First-principles data

* CsSe<sub>3</sub>TbZn (Cmcm), H<sub>i</sub>: r²SCAN+rVV10 with HSE06 band edges (remark: 4f levels left out) (+1/−1) defect level above the top of the valence band 1.70 eV, (+1/−1) defect level below the bottom of the conduction band 1.29 eV